{"compound": "nickel germanide", "space_group": "#191", "method": "DFT-r2SCAN", "net magnetic moment μ [Bohr magnetons per atom]": 0.00}